{"compound": "ordered Sn0.5GeSi1.5N4", "space_group": "Pm", "method": "DFT (LDA)", "energy of mixing from Sn3Si3N8 and Ge3Si3N8 in the Pm structure [meV/atom]": 36.07}